At the SevenNet-0 (machine-learned potential) level, the (110) face of rhodium metal (Rh) (6.7 Å film) shows a specific surface energy of 1.97 J/m². According to r²SCAN, a neutral vacancy on the Ta sublattice in HfTaC$_2$ (space group R$\bar{3}$m) (28-atom cell, from the pure elements) has an E$_{form}$ of 6.09 eV. At the GGA-PBEsol level, a F atom occupying an O lattice site (site 1 of 3) in ordered Mg$_{0.8}$Zn$_{0.2}$O (space group Immm) (1 in 25) shows a unit-cell parameter a of 3.009 Å, a b of 4.234 Å, a unit-cell parameter c of 15.08 Å, a doped-site bond distance d$_{avg}$, averaged over the 6 nearest neighbours of 2.244 Å and a volume change per atom of 1.883 %. At the GGA-PBE level, an Al atom occupying a Fe lattice site (site 1 of 3) in ferroferric oxide (Fe$_3$O$_4$) (space group F$\bar{4}$3m) (1 in 12) shows a density of states N(E) averaged over approximately E$_F$ ± 0.4 eV of 0.554 states/eV per atom, a near-E$_F$ spin polarization of -59.05 %, a total magnetization of the cell of 30.9 Bohr magnetons and a maximum spin magnetic moment on a single atom of 3.945 Bohr magnetons.